{"formula": "uncovered Cu(111) compared with a SiOCH surrogate, methylated amorphous SiO2 carrying 2.8 Si-bound CH3 and 1.4 OH per nm²", "case": "initial uptake of pentakis(dimethylamido)tantalum after the inhibitor acetylacetone (enol) (100 Pa; a layer with a one-molecule gap in each cell wherever it stays), precursor at 10 Pa", "xc": "transition-state theory on optB88-vdW//r2SCAN+rVV10 (no better than guessing on published processes)", "remark": "r2SCAN+rVV10 missed its lab check on sticking probabilities; first steps on ideal surfaces, not a film's selectivity; one patch of a glass that a learned potential made; the slab may have a lower form; this approach missed its lab check on selectivity; uptake on Cu(111) may be too high", "log10 of the ratio of the uptake rate on Cu(111) to that on SiOCH at 150 °C": 0.0, "log10 of the ratio of the uptake rate on Cu(111) to that on SiOCH at 250 °C": -0.1, "log10 of the ratio of the uptake rate on Cu(111) to that on SiOCH at 350 °C": -0.5}